Simulation summary

crystal & space group & theory & electron-phonon coupling strength from r²SCAN with any correction for spin-orbit interaction \\
\hline
Tb$_5$AsSe$_5$ & C2/m & linear response in r²SCAN & 0.27 \\
La$_3$Pd$_4$ & R-3 & linear response in r²SCAN & 0.50 \\
SrPd$_2$Ag$_3$ & P6/mmm & linear response in r²SCAN & 0.17 \\
TiGaGe & Cmcm & linear response in r²SCAN & 0.41 \\